## NaCu3Ti4O12 (space group P-1, #2)
r2SCAN meta-GGA results
bulk modulus: 108 GPa

## CaNb2C3 (space group C2/m, #12)
r2SCAN meta-GGA results
bulk modulus: 206 GPa

## Re3TcGa2Al2Si4 (space group P4mm, #99)
r2SCAN meta-GGA results
bulk modulus: 218 GPa

## T′-La2CuO4
r2SCAN meta-GGA results
bulk modulus: 139 GPa
experiment: La2CuO4 (Cmce): bulk modulus 113 GPa (single crystal, 297 K, from measured elastic stiffnesses, parallelepiped resonance)

## MoCo2Zn (space group Fm-3m, #225)
r2SCAN meta-GGA results
bulk modulus: 219 GPa

## TaMo2C3 (space group P6_3/mmc, #194)
r2SCAN meta-GGA results
bulk modulus: 350 GPa

## Hf6W3Mo2Re6Zn (space group C2)
r2SCAN meta-GGA results
bulk modulus: 236 GPa

## Cs2PtSn3 (space group P-62m)
r²SCAN+rVV10 results
bulk modulus: 19 GPa

## ZnBe4PoTe4 (space group R3m, #160)
r2SCAN meta-GGA results
bulk modulus: 55 GPa

## InRe3N6 (space group P3_1, #144)
r2SCAN meta-GGA results
bulk modulus: 201 GPa

## Mg3BiN (space group P63/mmc)
r2SCAN meta-GGA results
bulk modulus: 70 GPa

## CsRh4Pd6Zn4As4 (space group P4/mmm)
r²SCAN+rVV10 results
bulk modulus: 97 GPa